First-principles data

We ran DFT-PBEsol on the Pb impurity on the (100) surface of copper [Fm-3m] (unreconstructed, with the step along [011], on the vicinal (9 -1 1) surface with terraces 11.4 Å wide, one Pb per 7.6 Å of step) (remark: not checked against measurements) and found that its step-edge binding energy Eb (most favourable terrace site to most favourable step site, positive for attraction to the step) is 0.09 eV, its change in step energy per unit length on moving Pb from the terrace to the step is -11 meV/Å, its log₁₀ of the step/terrace Boltzmann population ratio per site at 25 °C (lowest-energy site of each, dilute limit) is 1.5, its log₁₀ of the step/terrace Boltzmann population ratio per site at 200 °C (lowest-energy site of each, dilute limit) is 0.9 and its log₁₀ of the step/terrace Boltzmann population ratio per site at 400 °C (lowest-energy site of each, dilute limit) is 0.6.